Compound, Symmetry, Case, Theory, Remark, net moment change per monovacancy (ΔM_vac) [μB]
CaGa4O7, C2/c, neutral O vacancy, hybrid DFT (HSE06), -, 0.00
Zr7Ba6CsO21, R-3, v(O)^{×} defect, DFT (r2SCAN), -, 0.00
Ba2LaSbO6, C2/m, neutral O vacancy, DFT (r2SCAN), -, 0.00
ZnEr3N, Pnma, v(N)^{×} defect, DFT (r2SCAN), 4f moments left out, 0.00
Au2Ca6Si9, Fmmm, v(Ca)^{×} defect, DFT (r2SCAN), -, 0.00
Hf2AlC MAX phase, P63/mmc, neutral Al vacancy, DFT (r2SCAN), -, 0.00
HfBe4PbO7, P63mc, v(O)^{×} defect, DFT (r2SCAN), -, 0.00
Ta2Al2FeMn3N8, Pc, v(Ta)^{×} defect, DFT (r2SCAN), -, -5
Y13BaK12SbS25, R3, v(S)^{×} defect, DFT (r2SCAN), -, 0.00
AlY2N3, C2/c, v(N)^{×} defect, DFT (r2SCAN), -, 0.00
Ti4C3N, Pm-3m, neutral N vacancy, DFT (r2SCAN), -, 0.00
Zr36In18N19, P3m1, neutral N vacancy, DFT (r2SCAN), -, 0.00
spinel CdIn2Se4, Fd-3m, neutral In vacancy, r2SCAN+rVV10, -, 0.00
Sr3BSbN2, P212121, v(N)^{×} defect, r2SCAN+rVV10, -, 1
Ti3ZnN4, R3m, v(Zn)^{×} defect, DFT (r2SCAN), -, 0.00
Ag2Ca5Sb, I4/mcm, v(Sb)^{×} defect, r2SCAN+rVV10, -, -1.52
AlYbSrLiSbSe2, R-3m, v(Se)^{×} defect, DFT (r2SCAN), -, 0.00
TiAcO3, I4/mcm, v(O)^{×} defect, DFT (r2SCAN), -, 0.00
BiCaRb4I3, P4/nmm, v(I)^{×} defect, r2SCAN+rVV10, -, 1
Mn4Mg35GeO40, Cm, v(Mn)^{×} defect, r2SCAN+U, -, 5
PaBiK2O6, P23, v(O)^{×} defect, DFT (r2SCAN), -, 0.00
FeBa2S4, Pnma, v(S)^{×} defect, r2SCAN+rVV10, -, 0.24
Mo2GaB2, Cmmm, neutral Ga vacancy, DFT (r2SCAN), -, 0.00
Sr6Mg2Sb2Te5, R-3m, neutral Te vacancy, r2SCAN+rVV10, -, 0.00
Al17CuBa7Se32, P1, v(Al)^{×} defect, DFT (r2SCAN), unsure, 0.00
Sn4Cu4Zr3, I-42m, v(Cu)^{×} defect, DFT (r2SCAN), -, 0.00
AlNb4C3, P63/mmc, v(C)^{×} defect, DFT (r2SCAN), -, 0.00
Al5Sc3O12, Ia-3d, v(Sc)^{×} defect, DFT (r2SCAN), -, 3
Mg2RuZn3, R-3m, neutral Zn vacancy, DFT (r2SCAN), -, 0.00
AgHg2InS4, Cm, neutral Ag vacancy, r2SCAN+rVV10, -, 0.00
PdZnSe2, P42/mmc, v(Se)^{×} defect, DFT (r2SCAN), -, 0.17
Zr4MgN5, I4/m, v(N)^{×} defect, DFT (r2SCAN), -, 0.00